Q: What does PBEsol ΔSCF on r2SCAN+rVV10 geometries give for a Te atom (in C5H14OSbSiTe; bonded to Si and Sb) of the adsorbed product of the step O-Sb(OEt)2* + Te(SiMe3)2 → O-Sb(OEt)(Te(SiMe3))* + SiMe3(OEt) (earlier: Sb(OEt)3 binds at O-H and loses OEt as EtOH) on silanol-terminated SiO2 (α-cristobalite, (101) face) with 4.9 single ≡Si–OH sites per nm² (surface coverage 0.61 nm⁻²) (remark: not checked against measurements; the product may have lower forms; less sure, as electrons probably drifted into a level that the hole pulls down)?
A: The core-level Te 3d5/2 binding-energy shift (relative to Te bonded to 2 Si in gaseous Te(SiMe3)2) is 0.13 eV.